| Compound | Space group | Case | Theory | Remark | top zone-centre optical mode [cm-1] |
|---|---|---|---|---|---|
| Al₄NiPtRh₂ | R3̄m | - | HISS | without LO-TO splitting | 342 |
| MoW₃Se₈ | P6̄m2 | - | r²SCAN+rVV10 | without LO-TO splitting | 355 |
| Zn₂AsBr | I4̄2d | - | optPBE-vdW | without LO-TO splitting | 281 |
| SnTiZn₂O₆ | R3 | - | HSE06 | without LO-TO splitting | 753 |
| NbOClBr₂ | C2 | ε_[100] = -1.6%, uniaxial | r²SCAN+D3(BJ) | without LO-TO splitting | 653 |
| ZnMgSe₂ | Pmn2₁ | - | HSE06 | without LO-TO splitting | 275 |
| GeTe2 | P-3m1 | on the lattice of PtTe2 | HISS | without LO-TO splitting | 191 |
| BF₂ | P2₁/c | under 4 GPa pressure | rVV10 | without LO-TO splitting | 1388 |
| Cs₂SbOF₅ | I4mm | - | PBEsol | without LO-TO splitting | 769 |
| Pb2MgSnSe4 | P2/m | on the lattice of Pb2CdSnSe4 | PBEsol | without LO-TO splitting | 180 |
| Ba₂NF | R3̄m | - | r2SCAN | without LO-TO splitting | 391 |
| Ta₂AlLaO₈ | Imm2 | - | PBEsol | without LO-TO splitting | 851 |
| AuPtScMg | F4̄3m | in the MgScPtCu lattice | LDA | without LO-TO splitting | 312 |
| ZnBaO₂ | Cmcm | under 10 GPa pressure | PBEsol | without LO-TO splitting | 698 |
| SrBi2HfO6 | R3 | - | MACE-MPA-0 (machine-learned potential) | without LO-TO splitting | 586 |
| Mg2Sn2P3As | C2 | - | HSE06 | without LO-TO splitting | 360 |